At the r2SCAN+rVV10 level, a regular Sn-Al bond with added H near the interface of amorphous Al2O3 on SnO(001) (0.7 angstroms inside the SnO from interface 1) (remark: one site in one model; shallow levels aren't counted; the passivant doesn't stay bonded at the defect; the defect moves or rebonds away from this site) shows a defect charge q stable over the whole SnO bandgap of 1 e.
At the LAK on r2SCAN geometries level, an O atom (bonded to 1 Ga and 3 Zn; 3.26 Å from the defect) at an O vacancy (charge +2; the missing O was bonded to 1 In, 1 Ga and 1 Zn; nearest metals In at 2.3 Å, Zn at 2.5 Å, Ga at 2.7 Å, In at 3.4 Å and In at 3.5 Å) in amorphous In-Ga-Zn oxide (In:Ga:Zn = 1:1:4) (remark: such values missed their lab check; a learned potential made the glass) shows a ¹⁷O C_Q of -2.20 MHz.
According to transition-state theory on ωB97M-V//r2SCAN+rVV10, the reaction Ru(tmm)(CO)3 → Ru(tmm)(CO)2* + CO (Ru(tmm)(CO)3 = tricarbonyl(trimethylenemethane)ruthenium) at a full inhibitor layer of trimethoxy(propyl)silane (bound by Si(nPr)(OMe)3 + H* → SiC5H13O2* + CH4O; 2.8 per nm²) on a-SiO₂ with an OH site density of 4.1 sites/nm² (A = 1.45 nm², P = 10 Pa) (remark: not checked against measurements; a structure isn't fully relaxed; from a constrained structure, not a true saddle; one patch of a glass that a learned potential made; the final products' energy is unknown; the slab has a lower form; with estimated vibrations) has a log10(net TOF / s⁻¹) at 150 °C, without competing reactions of -72.0, a log10(net TOF / s⁻¹) at 250 °C, without competing reactions of -58.6 and a log10(net TOF / s⁻¹) at 350 °C, without competing reactions of -49.4.
According to HSE06 on r2SCAN geometries, a Zn atom (neighbours O at 1.91, 1.95, 1.95 and 1.99 Å; nearest metal Zn at 2.86 Å; 6.14 Å from the defect) at an O vacancy holding one H (charge 0; as H on metal; the missing O was bonded to 2 Ga; nearest metals Ga at 1.8 Å, Ga at 2.5 Å, Zn at 2.7 Å, Ga at 2.8 Å and Zn at 3.0 Å) in amorphous In-Ga-Zn oxide (In:Ga:Zn = 1:4:1) (remark: not checked against measurements; a learned potential made the glass; the isotropic part lacks core polarization; this form is never the stable one in HSE06) has a ⁶⁷Zn isotropic hyperfine parameter A_iso of 9.4 MHz, a smallest-magnitude principal value of the ⁶⁷Zn hyperfine tensor of 8.8 MHz, an intermediate-magnitude principal value of the ⁶⁷Zn hyperfine tensor of 9.0 MHz and a zinc-67 principal hyperfine parameter A of largest magnitude of 10.5 MHz.
According to transition-state theory on rev-vdW-DF2//r2SCAN+rVV10, MoOCl4 adsorbed on a full inhibitor layer of bis(dimethylamino)dimethylsilane (bound by SiMe2(NMe2)2 + H* → SiC4H12N* + C2H7N; 1.8 per nm²) on a-Al₂O₃ with an OH site density of 7.2 sites/nm² (A = 1.11 nm², P = 10 Pa) (remark: not checked against measurements; one patch of a glass that a learned potential made; the slab has a lower form; with estimated vibrations) has a lg θeq for molecular adsorption at 400 °C, with no reactions considered of -8.5.
According to ωB97X-D3(BJ), gaseous ZrH(NHMe)3 (name: hydridotris(methylamido)zirconium) has a q_Hirshfeld(Zr) of 0.60 e, a Hirshfeld net atomic charge of the lone H substituent at the central Zr of -0.21 e and a Hirshfeld charge on each methylamido ligand of -0.13 e.
According to PBEsol ΔSCF on r2SCAN+rVV10 geometries, a surface Ru atom (bonded to 6 Al and 4 Ru, and to Cl and In of the adsorbate; 0.1 Å above the adsorbate-free surface's top heavy atom) beside reacted InCl3 (split into ClIn (on Ru) and 2 × Cl (on Al and Ru)) on clean RuAl(110) slab (adsorption density 1.00 nm⁻²) (remark: its lab check passed, but had no case like this; its calibration, in a metal, may not carry over; other products may be lower) has a Ru 3d5/2 binding energy (referenced to the Fermi level, calibrated to one measured line) of 278.82 eV.
At the DD-PBE0 on r2SCAN geometries level, an added La atom in a-Si₃N₄ (ensemble mean over amorphous models, lowest-energy site in each) (remark: not checked against measurements; a learned potential made the glass; the guest binds to a flaw of the glass in some cells; charge or spin leaves the guest in some cells) shows a (1+/0) CTL above the VBM of 3.59 eV.
According to DFT-HSE06, a Si dangling bond (backed by two C and one N) with added H near the interface of nitrided SiO2 on 4H-SiC(11-20) (site 0.7 Å into 4H-SiC from slab interface 1) (remark: one site in one model; a lower structure may be missing; this method missed its lab check) has a reaction energy ΔE for passivation with H₂ molecules as the atom reservoir (ΔE < 0 if exothermic, EF at midgap in 4H-SiC) of -1.68 eV.
According to r2SCAN + SOC + Boltzmann transport with a constant mean free path, InMgLi₂ (#225) (geometry optimized at the r²SCAN level) (remark: not checked against measurements) has an orbital contribution to the transverse MR ratio (3-axis avg., B·λ = 100 T·nm) of 0.66 %, an orbital contribution to the transverse MR ratio (3-axis avg., B·λ = 1000 T·nm) of 27 %, a longitudinal orbital magnetoresistance Δρ/ρ at Bℓ = 100 T nm, averaged over three axes of 0.36 % and a longitudinal orbital magnetoresistance Δρ/ρ at Bℓ = 1000 T nm, averaged over three axes of 15 %.
At the DFT-HSE06 level, amorphous indium gallium zinc oxide (In:Ga:Zn = 2:1:3 in atomic ratio) with interstitial fluorine (site of a threefold-coordinated fluoride anion at charge -1, F bound to Zn at 2.13 Å and In at 2.36 and 2.45 Å, EF at the bottom of the conduction band, with respect to ½F₂) (remark: a learned potential made the glass; not checked against measurements; one site in one model) shows an energy required to form the defect in charge state -1 of -2.60 eV.
According to r2SCAN+rVV10, adsorbed SiH₃ on the clean (001) surface of C54-TiSi₂ (adsorbed as the whole molecule, 0.64 per square nanometre) (remark: the thin slab distorts; the surface is metastable, as it has a lower form) has a sum of the net atomic Bader charges over the adsorbate of -0.56 e, a ΔWF on adsorption of 0.16 eV and an absolute value of the Hirshfeld magnetic moment on the adsorbate of 0.00 μ_B.
At the DFT-r2SCAN level, one H sitting in an O vacancy of amorphous Ga-Zn oxide having Ga:Zn = 1:1 (charge 0, H coordinated to Ga at 1.55 Å, nearest-neighbour O of H at 2.54 Å) (remark: a learned potential made the glass) shows a q_Bader(H) of -0.35 e.
At the r2SCAN+rVV10 level, the band of the Si-H stretch of SiH bonded to three Si (3 modes per cell) at the reacting site after the step BH3(g) → BH2* + H* (at two bonded surface atoms (bare Si and bare Si)) on Si(110) with adsorbed H covering the rest of the surface (1.3 nm² surface cell) (remark: the product may have lower forms) shows an intensity-weighted harmonic frequency ΣI_iω_i/ΣI_i of 2155 1/cm, an anharmonic vibrational frequency in the Morse approximation of 2076 1/cm and a harmonic frequency ω of the deuterated analog (D for H) of 1550 1/cm.
At the DFT-PBEsol level, Zn at the Cu(111)/bcc Ta(110) coincidence interface (1 solute per 0.78 nm², 14:10 surface unit cell match, twist angle 10.2°, Ta strain 3.1% and -2.7%) (remark: the same calculation in r2SCAN missed its lab check; an idealized interface, with no sites tried inside the Ta; the conductor would break within itself first) shows a Rice-Wang embrittlement energy per solute atom, signed negative for embrittlers and positive for cohesion enhancers, solute ending up on the Cu fracture surface of -0.17 eV.
According to DFT-r2SCAN, Ga₂O₃ (gallium(III) oxide) (#12) (monoclinic β-gallia structure with a > c > b and β = 104°, sheared along [001̄] on (100), all other stresses zero) has a strain perpendicular to the slip plane at a shear strain of 21% of 2.3 % and a strain perpendicular to the slip plane at a shear strain of 21.9% of 3.2 %.
According to r2SCAN+rVV10, Ti(OiPr)4 adsorbed on a free monolayer of MoS2 (adsorbed as the whole molecule, 0.72 per square nanometre) has a sum of the net atomic Bader charges over the adsorbate of 0.00 e and an adsorption-induced change in vacuum level, ΔE_vac of -0.60 eV.
At the B3LYP-D4/C-PCM level, INT2 on the aqueous-phase pathway for Si–N bond breaking by HF in the Si(NH₂)(OH)₂-NHSiH₃ cluster model of silicon nitride (3 further explicit waters, etchant at 1 mol/L, associative path; at this point: adduct) shows a Si-N bond distance (bond to the leaving group) of 1.951 Å, a d(Si–F) of the new bond of 1.649 Å and a ∠(new ligand–central atom–leaving group) of 87 deg.
According to r2SCAN+rVV10, the reaction SiH3(NiPr2) → SiH2(NiPr2)* + H* (SiH3(NiPr2) = (diisopropylamino)silane) at a full inhibitor layer of butanethiol (bound by BuSH → C4H9S* + ½ H2; 6.1 per nm²), less one molecule per cell, on bare Cu(111) surface (surface cell area 1.48 nm²) has a dTS(Si–H), reacting atoms of 1.93 Å, a dTS(Si–Cu), reacting atoms of 2.30 Å and a dTS(H–Cu), reacting atoms of 1.61 Å.
According to harmonic transition-state theory on r2SCAN+rVV10//rev-vdW-DF2, the reaction Al(acac)(CH3)* → Al(CH3)* + acac* on Mo(110) (acac: acetylacetonate) (remark: the same calculation in rev-vdW-DF2 missed its lab check on barriers; DFT didn't follow the whole path) has a log10 of the forward rate coefficient in s⁻¹ at 200 °C of 4.1, a log10 of the forward rate coefficient in s⁻¹ at 300 °C of 5.7, a log10 of the forward rate coefficient in s⁻¹ at 400 °C of 6.9 and a log10 of the site-normalized backward rate constant in s⁻¹ at unit coverages, 300 °C of 8.5.
According to scalar-relativistic r2SCAN, an isolated pair of neutral As and Se atoms (lowest electronic state found, spin-unrestricted) has a 2M_S at R = 2 Å of 1.
At the rev-vdW-DF2 level, surface decomposition of SiFN(CH₃)₂* to SiN(CH₃)₂* + F* on the Si termination of NbSi₂(101̄2) shows a Si–F distance in the transition state, breaking bond of 1.80 Å, a rigid-slab imaginary frequency at the first-order saddle point, given as a positive number of 107 1/cm, a q_Bader(ads) at the TS of -0.46 e and a ΔZPE‡ (forward) of -0.06 eV.
At the r2SCAN+rVV10 level, wz-AlN with a cation-site In concentration of 8.33% (uniform switching path through layered-hexagonal, (0001) film, ε_biax = -2%, one quasirandom Al₄₄In₄N₄₈ cell) (remark: not checked against measurements) shows a switching barrier Eb of 641.6 meV per formula unit, an end-point energy difference of the switching path (final minus initial) at fixed dopant arrangement of 0.1 meV per formula unit and a ferroelectric polarization Ps along c, half of the total reversal 2P_s of 142.1 μC/cm².
According to DFT-r2SCAN, an O atom (bonded to 2 In, 1 Ga and 1 Zn; to 2 In and 1 Ga without the defect; 3.43 Å from the defect) at an O vacancy (charge +2; the missing O was bonded to 3 In and 1 Zn; nearest metals In at 2.1 Å, In at 2.2 Å, Zn at 2.4 Å, In at 2.8 Å and Zn at 3.5 Å) in amorphous InGaZnO_x (In/Ga/Zn molar ratio 1/1/2) (remark: such values missed their lab check; a learned potential made the glass; includes a lasting rearrangement of the glass) has a ¹⁷O C_Q of 3.65 MHz and a η (EFG) of 0.72.
At the ωB97X-D3(BJ) level, the reactant complex of the gas-phase ligand exchange WH2Cp2 + AlH3 → WH3Cp + AlH2Cp (singlet) shows a S − S(separated reactants) at 298 K and 1 bar of -157.0 J/(mol K), a W–Al bond length (additional bond between the reactants) of 2.86 Å, a bond order (Mayer) of the additional W···Al bonding interaction between the reactants of 0.39, a H–Al bond length (additional bond between the reactants) of 2.02 Å, a bond order (Mayer) of the additional H···Al bonding interaction between the reactants of 0.17 and a Hirshfeld fragment charge (first reactant) of 0.43 e.
At the DFT-r2SCAN level, the Cl_O defect in amorphous InGaZnO₄ (charge +1, as a chloride ion, with Cl bonded to Ga at 2.24 Å, In at 2.52 Å, In at 2.86 Å) (remark: a learned potential made the glass) shows a highest harmonic wavenumber of the defect with the host atoms frozen of 314 1/cm and a QTAIM charge of that Cl atom of -0.60 e.
At the ωB97M-V//r2SCAN+rVV10 level, H2S adsorbed on fluorinated bixbyite Y2O3(111), with 9.3 F per nm² (coverage 0.52 per nm², reacted: split into SH (on Y) and H (on O), 1 S-H bond opened) (remark: not checked against measurements; one of several forms of this termination; other products may be lower) shows an adsorption energy with surface reaction, referenced to the gas-phase molecule (exothermic negative) of -0.89 eV.
At the DFT-r2SCAN level, Sn-substituted HfO₂ (monoclinic, P21/c) with a Sn cation fraction of 6.25% (film constrained in plane to the (111) net of the polar phase, biaxially strained by -2%, own lowest-energy orientation, alloy modeled by one Hf₃₀Sn₂O₆₄ SQS) (remark: not checked against measurements; the monoclinic phase is strongly distorted) shows a shortest edge length of the pseudo-cubic unit cell of 5.028 Å, an intermediate pseudocubic lattice parameter of 5.153 Å and a longest pseudocubic lattice parameter of 5.364 Å.
According to ωB97M-V/SMD//B3LYP-D4, the aqueous cleavage of the Ge-H bond of GeH2(SiH3)-H (a cluster model of SiGe) by OH⁻ (3 further explicit waters, etchant at 1 mol/L, direct path with no adduct) (remark: this method missed its lab check; no saddle was found, so a constrained structure stands in for it) has an electronic energy of the first transition state relative to the separated reactants (Ge-O forms and Ge-H breaks) of 69.9 kJ/mol.
At the scalar-relativistic ωB97M-V level, an isolated system of one neutral vanadium atom and one neutral palladium atom (lowest state found, referenced to the free atoms) (remark: not checked against measurements) shows a potential energy of interaction with the atoms 0.6 Å apart of 988.4 eV, a potential energy of interaction with the atoms 0.7 Å apart of 546.4 eV, a potential energy of interaction with the atoms 0.8 Å apart of 312.5 eV, a potential energy of interaction with the atoms 0.9 Å apart of 186.1 eV, a potential energy of interaction with the atoms 1 Å apart of 113.8 eV and a potential energy of interaction with the atoms 1.1 Å apart of 69.78 eV.
According to DFT-PBEsol, a freestanding 0.73 nm (110) film of Co (cobalt) (#225) (6-monolayer film, J ∥ [001], 300 K) (remark: not checked against measurements) has a conductance per unit width in the ballistic limit of 12.9 G₀/nm, an area-specific ballistic conductance G_bal/A of 1.36 ×10¹⁵ S/m², a conductance per unit cross section relative to bulk in the ballistic limit of 0.782, a CRTA conductivity divided by the bulk value at identical τ of 0.752 and a percentage of ballistic conductance carried by majority-spin electrons of 34 %.
According to B3LYP-D4/C-PCM, the intermediate in the aqueous cleavage of the Si-Cl bond of SiCl3-Cl by HF (3 further explicit waters, etchant at 1 mol/L, associative path; at this point: adduct) has a Si-Cl bond distance (bond to the leaving group) of 2.112 Å, a d(Si–F) of the new bond of 1.712 Å and a ∠(new ligand–central atom–leaving group) of 89 deg.